DFT results

1. Si(100)-(2×1), with one OH and one H on each dimer, and every OH on the same side of the row, reaction O-H* + SiH3(NiPr2) → O-SiH3* + HNiPr2 (first ligand exchange), 1.18 nm² cell: r²SCAN+rVV10 change in zero-point energy from the adsorbed initial state to the transition state 0.04 eV, ZPE correction to the TS energy (relative to separated reactants) 0.07 eV, ΔZPE of adsorption prior to reaction 0.02 eV, zero-point vibrational energy (ZPVE) correction to the energy of reaction, from separated reactants to separated products 0.05 eV
2. α-cristobalite SiO2(101) with single silanols (one OH per surface Si) at 4.9 per nm², reaction Sn-O-H* + HfCl4 → Sn-O-HfCl3* + HCl (next cycle's ligand exchange; following O-H* + SnCl4 → O-SnCl3* + HCl and then O-SnCl3* + H2O → O-SnCl2(OH)* + HCl and then O-SnCl2(OH)* + H2O → O-SnCl(OH)2* + HCl and then O-SnCl(OH)2* + H2O → O-Sn(OH)3* + HCl; the grafted Sn is bonded to one O and one OH of the surface), slab model with a 1.63 nm² lateral cell: r²SCAN+rVV10 change in activation energy on including ZPE, with the adsorbed state as the initial state -0.13 eV, ZPE correction to the transition state energy, referenced to the separated reactants -0.08 eV, zero-point vibrational energy (ZPVE) correction to the adsorption energy of the reactant before it reacts 0.04 eV, zero-point correction to ΔE_rxn, from the separated reactants to the separated products -0.12 eV
3. H/Si(001)-(2×1), H-covered everywhere but the reaction site, reaction H2O(g) → OH* + H* (dissociative adsorption) at the two atoms of one dimer (bare Ge and bare Ge), slab model with a 2.36 nm² lateral cell: r²SCAN+rVV10 change in activation energy on including ZPE, with the adsorbed state as the initial state -0.16 eV, ZPE correction to the transition state energy, referenced to the separated reactants -0.07 eV, zero-point vibrational energy (ZPVE) correction to the adsorption energy of the reactant before it reacts 0.09 eV, zero-point vibrational energy (ZPVE) correction to the reaction energy of the product relative to the separated reactants -0.01 eV
4. Ge(100)-(2×1), OH + H on every dimer, non-alternating (all OH on the same side of the dimer row), reaction O-H* + MoO2Cl2 → O-MoO2Cl* + HCl (first ligand exchange), slab model with a 1.28 nm² lateral cell: r²SCAN+rVV10 change in activation energy on including ZPE, with the adsorbed state as the initial state -0.15 eV, ZPE correction to the transition state energy, referenced to the separated reactants -0.10 eV, zero-point vibrational energy (ZPVE) correction to the adsorption energy of the reactant before it reacts 0.05 eV, zero-point correction to ΔE_rxn, from the separated reactants to the separated products -0.11 eV